trigonal ordered W0.5Mo0.5S2 (space group P-3m1, no. 164), W_i×, 36-atom supercell by rVV10 (remark: doubtful: the moment doesn't fit the electron count, so bands are partly filled on this k-mesh) → net spin magnetic moment per cell 2.75 Bohr magnetons, largest local spin magnetic moment μ_spin 0.885 Bohr magnetons
rhombohedral Ca2PI (space group R-3m, no. 166), Se_I, dopant: Se, 14.3% by r²SCAN (remark: doubtful: the moment doesn't fit the electron count, so bands are partly filled on this k-mesh) → net spin magnetic moment per cell 0.853 Bohr magnetons, largest local spin magnetic moment μ_spin 0.056 Bohr magnetons
tetragonal In2Ba3O5F2 (space group I4/mmm, no. 139), Ti_In, sublattice concentration 1/4 by r²SCAN (remark: doubtful: the moment doesn't fit the electron count, so bands are partly filled on this k-mesh) → net spin magnetic moment per cell 0.638 Bohr magnetons, largest local spin magnetic moment μ_spin 0.193 Bohr magnetons
cubic Rb2SiF6 (space group Fm-3m, no. 225), O_F, sublattice concentration 1/24 by r²SCAN → net spin magnetic moment per cell 1 Bohr magnetons, largest local spin magnetic moment μ_spin 0.721 Bohr magnetons
fluorite CaF2, V_F×, 24-atom supercell by LDA → net spin magnetic moment per cell 1 Bohr magnetons, largest local spin magnetic moment μ_spin 0.032 Bohr magnetons
theta-Al2O3, V_Al× (6-fold site), 30-atom supercell by PBE → net spin magnetic moment per cell 2.999 Bohr magnetons, largest local spin magnetic moment μ_spin 0.435 Bohr magnetons
InGa3Te2Se2 (space group P3m1), Cl substituting for Te (next to 3 Ga), 1 in 8 by PBE+D3(BJ) (remark: doubtful: the moment doesn't fit the electron count, so bands are partly filled on this k-mesh) → net spin magnetic moment per cell 0.556 Bohr magnetons, largest local spin magnetic moment μ_spin 0.047 Bohr magnetons
rhombohedral Al6C3N2 (space group R-3m, no. 166), O_C (4-fold site), dopant: O, 16.7% by PBE → net spin magnetic moment per cell 0.037 Bohr magnetons, largest local spin magnetic moment μ_spin 0.013 Bohr magnetons
CuAu-I ordered In0.5Ga0.5As (space group P-4m2, no. 115), V_In×, 32-atom supercell by r²SCAN (remark: doubtful: the moment doesn't fit the electron count, so bands are partly filled on this k-mesh) → net spin magnetic moment per cell 1.89 Bohr magnetons, largest local spin magnetic moment μ_spin 0.149 Bohr magnetons
InAl3N4 (space group P3m1), neutral In vacancy, 32-atom cell by PBE+D3(BJ) (remark: doubtful: the moment doesn't fit the electron count, so bands are partly filled on this k-mesh) → net spin magnetic moment per cell 2.102 Bohr magnetons, largest local spin magnetic moment μ_spin 0.383 Bohr magnetons
InAlAsSb (space group R3m), neutral Al-on-Sb antisite, 28-atom cell by LDA → net spin magnetic moment per cell 0.001 Bohr magnetons, largest local spin magnetic moment μ_spin 0.000 Bohr magnetons
Ga3AlN4 (space group P-43m), neutral Al vacancy, 32-atom cell by r2SCAN+D4 → net spin magnetic moment per cell 3 Bohr magnetons, largest local spin magnetic moment μ_spin 0.476 Bohr magnetons
tetragonal CuRbTe (space group P4/nmm, no. 129), Zn_Cu, biaxial ε∥ = +1% on (001), 25% Zn by PBE (remark: doubtful) → net spin magnetic moment per cell 0.275 Bohr magnetons, largest local spin magnetic moment μ_spin 0.052 Bohr magnetons
gamma-Ta2Ba4O9 (space group P63/m, no. 176), Ti_Ta, sublattice concentration 1/4 by PBEsol (remark: doubtful) → net spin magnetic moment per cell 1 Bohr magnetons
stishovite (SiO2) (space group P42/mnm), N substituting for O, under +1% of biaxial strain in the (001) plane, 12.5% N by PBEsol → net spin magnetic moment per cell 0.991 Bohr magnetons
HfTiZr2O8 (space group Fmm2), F substituting for O (4-fold site), 1 in 16 by PBEsol (remark: doubtful: it relaxed to a cell whose proportions differ from the given one's by over 8%) → net spin magnetic moment per cell 1 Bohr magnetons, largest local spin magnetic moment μ_spin 0.487 Bohr magnetons
trigonal SnTiS4 (space group P-3m1, no. 164), V_S× (next to 3 Ti), (0001)-oriented, in-plane biaxial strain of -1.2%, supercell size 24 atoms by PBE+D3(BJ) (remark: doubtful: the moment doesn't fit the electron count, so bands are partly filled on this k-mesh) → net spin magnetic moment per cell 1.877 Bohr magnetons, largest local spin magnetic moment μ_spin 0.472 Bohr magnetons
hexagonal ordered In0.5Ga0.5S (space group P63mc, no. 186), Si_Ga, biaxial ε∥ = +1.5% on (0001), 12.5% Si by HSE06 (remark: doubtful) → net spin magnetic moment per cell 0.500 Bohr magnetons, largest local spin magnetic moment μ_spin 0.037 Bohr magnetons
CaTe2 (space group Pa-3), As substituting for Te, 1 in 16 by PBE+D3(BJ) → net spin magnetic moment per cell 1 Bohr magnetons, largest local spin magnetic moment μ_spin 0.265 Bohr magnetons
trigonal GaIn3Se3S (space group P3m1, no. 156), As_S, (0001) biaxial strain ε∥ = -3% (ordered-cell indexing), 1 of 4 sublattice sites by r2SCAN+D3(BJ)-ATM (remark: doubtful: the moment doesn't fit the electron count, so bands are partly filled on this k-mesh) → net spin magnetic moment per cell 0.545 Bohr magnetons, largest local spin magnetic moment μ_spin 0.070 Bohr magnetons
monoclinic GaIn3P3Sb (space group Pm, no. 6), In_i×, 32-atom supercell by PBE+D3(BJ) (remark: doubtful) → net spin magnetic moment per cell 0.000 Bohr magnetons, largest local spin magnetic moment μ_spin 0.000 Bohr magnetons
triclinic LaB2O4Cl (space group P-1, no. 2), N_O (site 3 of 4), sublattice concentration 1/16 by PBE → net spin magnetic moment per cell 1 Bohr magnetons, largest local spin magnetic moment μ_spin 0.899 Bohr magnetons
WZ InP, V_In×, 36-atom supercell by PBE (remark: doubtful: the moment doesn't fit the electron count, so bands are partly filled on this k-mesh) → net spin magnetic moment per cell 1.498 Bohr magnetons, largest local spin magnetic moment μ_spin 0.240 Bohr magnetons
monoclinic Al2GaInN4 (space group Cm, no. 8), Mg_Al (site 1 of 2), dopant: Mg, 25% by PBE (remark: doubtful: the moment doesn't fit the electron count, so bands are partly filled on this k-mesh) → net spin magnetic moment per cell 0.860 Bohr magnetons, largest local spin magnetic moment μ_spin 0.228 Bohr magnetons